orthorhombic cobalt gallium germanide (Co3Ga2Ge) (space group Cmmm), in the ferromagnetic phase by r2SCAN → calculated energy band gap 0.00 eV
tetragonal nickel niobium oxide (NiNb2O6) (space group P-421m) by HSE06 → calculated energy band gap 4.01 eV; vs measured: NiNb2O6 (columbite-type orthorhombic, Pbcn): band gap 2.2 eV
tetragonal beryllium mercury tin selenide (BeHgSnSe4) (space group I-4) by HSE06 → calculated minimum direct band gap 1.552 eV, hole eff. mass (directional harmonic avg.) 0.296 mₑ
CsCl-type TiRu by SCAN → electronic DOS in a window of about ±0.2 eV centered on the Fermi energy 0.209 states/eV per atom, ⟨vF⟩ 7.679 10⁵ m/s
monoclinic Ga2SeS (space group P2/m) by PBEsol → formation energy from the elements -0.53 eV atom⁻¹
tetragonal Mg2SeS (space group P-4m2) by r2SCAN → cell volume per atom 24.3 Å3/atom
rhombohedral molybdenum iron iridium germanide (MoFeIrGe) (space group R3m) by optB88-vdW (remark: doubtful: it includes the strain energy of another functional's geometry) → formation energy from the elements 0.03 eV atom⁻¹
monoclinic Co3V4O6F6 (space group C2) by PBE+U → calculated lowest unoccupied minus highest occupied band energy on the Brillouin-zone sampling grid (can exceed the band gap, 0 if smaller than 0.1 eV) 1.41 eV